DFT results

We ran r²SCAN+rVV10 with HSE06 band edges on a ZnSnAs₂ (100)/monoclinic Ga₂O₃ (100) stack and found that its valence offset (film less substrate) is 3.36 eV and its conduction offset (film less substrate) is -0.168 eV.

We ran r²SCAN+rVV10 on the 2D heterostructure SnSe₂/ZrNI and found that its binding energy is 13.5 meV/Å², its spacing is 3.69 Å and its interface dipole is 0.0535 eV.

When Ge/Si0.1875Ge0.6875Sn0.125 on Ge(001) is calculated with HSE06 with spin–orbit coupling, the electron barrier from the first layer into the second is 0.0254 eV, the hole barrier from the first layer into the second is -0.0771 eV, the calculated first layer's gap is 0.716 eV and the calculated second layer's gap is 0.664 eV.

We ran hybrid DFT (HSE06) on InAl₂N₃ in Cmc2₁, #36 and found that its calculated band gap is 3.5 eV.